formula; space group; method; remark; net spin moment [μB/atom]
hexagonal Be2Sr2O3Te; P-6; HSE06 hybrid DFT; -; 0.0
cubic Ru6Ba4O19; I23; SCAN; -; 0.0
In2Ti3O7; P21/m; rev-vdW-DF2; -; 0.0
tetragonal TaAg3O4; P4_122; r2SCAN meta-GGA; -; 0.0
GeAs; R-3; r2SCAN meta-GGA; -; 0.0
TmCu4Cd; F-43m; r2SCAN meta-GGA; 4f moments left out; 0.0
K2PdSe2; Immm; r2SCAN+rVV10; -; 0.0
triclinic Ti5Mn2Mg3N10; P-1; r2SCAN meta-GGA; -; 0.0
tetragonal SnTe; I4/m; r2SCANh; -; 0.0
tetragonal Cs2N3I; I4/mmm; r2SCAN+rVV10; -; 0.0
monoclinic V2MgF12; P2_1; r2SCAN+U+rVV10; -; 0.0
monoclinic PdCo16Sr7O32; Pm; r2SCAN+U; -; 0.0